According to r2SCAN, t-phase ZrO2 (P42/nmc) with 6.25% Sb (cation-site basis) and 1.56% compensating O vacancies (O-site basis) (zero pressure, one Zr30Sb2O63 SQS) (remark: not checked against measurements) has a calculated band gap (counting any defect levels) of 3.29 eV.

According to r²SCAN+rVV10, In-doped rocksalt Al0.67Sc0.33N with 4.17% of the cation sites substituted (zero pressure, one Al30Sc16In2N48 SQS) (remark: the same calculation in HSE06 missed its lab check) has a calculated band gap (counting any defect levels) of 1.86 eV.

According to r2SCAN, antipolar Pbca-ZrO2 with 6.25% of the host cations replaced by aluminum and 1.56% of the oxygen sites left vacant to compensate (on a (001) polar-phase template at 0% epitaxial strain, in its own energetically favored orientation, one Zr30Al2O63 quasirandom configuration) (remark: not checked against measurements) has a calculated band gap (counting any defect levels) of 4.14 eV.

At the HSE06 on r²SCAN+rVV10 geometries level, perovskite CaTiO3 ((001) film clamped to the lattice of SrVO3, space group P21/m) (remark: not checked against measurements) shows a calculated band gap of 3.96 eV.

According to r2SCAN, tetragonal (P42/nmc) Hf0.5Zr0.5O2 with La on 6.25% of the cation sites and compensating vacancies on 1.56% of the O sites (clamped to the polar phase's (001) plane at -2% biaxial strain, in its own lowest orientation, one quasi-random Hf15Zr15La2O63 cell) (remark: not checked against measurements) has a calculated band gap (counting any defect levels) of 4.38 eV.

At the HSE06 on r²SCAN+rVV10 geometries level, perovskite SrTiO3 with 1 Zr for Ti in 4 formula units ((111) film at -2% biaxial strain, space group P1) (remark: not checked against measurements; for one orientation of the dopants) shows a calculated band gap of 3.65 eV.

At the HSE06 level, wz-ZnO with Y and compensating vacancies on 8.33% and 4.17% of the cation lattice sites, respectively (zero pressure, one Zn42Y4O48 SQS) (remark: this method missed its lab check) shows a calculated band gap (counting any defect levels) of 2.62 eV.

At the HSE06 on r²SCAN+rVV10 geometries level, AlN with 16.7% cation-site Sc doping in the layered-hexagonal (h-BN-type) phase, layers held planar (zero pressure, one Al40Sc8N48 SQS) (remark: this method missed its lab check) shows a calculated band gap (counting any defect levels) of 3.46 eV.

At the HSE06 on r²SCAN+rVV10 geometries level, the 180° domain wall on (100) in polar orthorhombic (Pca21) ZrO2 (with the tetragonal pattern kept and the polar layers shifted by half a cell, strained across the polar axis by 0% along a and -3% along b) (remark: not checked against measurements) shows a calculated band gap (of a single domain, on the supercell's k-mesh) of 5.44 eV, a calculated band gap (with the walls, on the supercell's k-mesh) of 5.44 eV, a ΔE_VBM relative to a single domain of 0.04 eV and a CBM relative to the single-domain CBM of 0.04 eV.

According to PBEsol, monoclinic Hf0.5Zr0.5O2, space group P21/c, with Ge substituted on 6.25% of the cation sublattice (on a (001) polar-phase template at 0% epitaxial strain, in its own energetically favored orientation, one Hf15Zr15Ge2O64 quasirandom configuration) (remark: not checked against measurements) has a calculated band gap (counting any defect levels) of 3.38 eV.

At the DD-PBE0 on r²SCAN+rVV10 geometries level, TiO2 in the rutile structure ((110) film strained 50% of the way to the lattice of RuO2, space group Cmm2) (remark: not checked against measurements) shows a calculated band gap of 3.02 eV.

According to r²SCAN+rVV10, an antiparallel bilayer of PtSe2 in AbC AcB stacking (sites lettered from the bottom, anions in capitals) (remark: not checked against measurements) has a calculated band gap of 0.85 eV.

According to HSE06 on r²SCAN+rVV10 geometries, polar o-HfO2 co-doped on the cation sublattice with Gd (6.25%) and Ta (6.25%) (unstressed, one Hf28Gd2Ta2O64 SQS, uniform polarization inversion, polar → tetragonal → reversed polar) (remark: 4f levels left out) has a calculated band gap (at the transition state) of 5.55 eV.

According to r²SCAN+rVV10, antipolar Pbca-Hf0.5Zr0.5O2 with 6.25% of the host cations replaced by gadolinium and 1.56% of the oxygen sites left vacant to compensate (on a (001) polar-phase template at +1% epitaxial strain, in its own energetically favored orientation, one Hf15Zr15Gd2O63 quasirandom configuration) (remark: not checked against measurements; 4f levels left out) has a calculated band gap (counting any defect levels) of 3.96 eV.

At the HSE06 on r²SCAN+rVV10 geometries level, HfO2 with the monoclinic P21/c structure, Nd acceptors on 6.25% of the cation sublattice, O-site vacancies (1.56%) providing charge compensation (on a (001) polar-phase template at -2% epitaxial strain, in its own energetically favored orientation, one Hf30Nd2O63 quasirandom configuration) (remark: not checked against measurements; 4f levels left out) shows a calculated band gap (counting any defect levels) of 5.11 eV.

At the r2SCAN level, polar orthorhombic (Pca21) HfO2 with Al on 12.5% of the cation sites and compensating vacancies on 3.12% of the O sites ((001) film at -2% biaxial strain, one quasi-random Hf28Al4O62 cell) (remark: not checked against measurements; a more distorted form of the stress-free polar phase is lower) shows a calculated band gap (counting any defect levels) of 4.38 eV.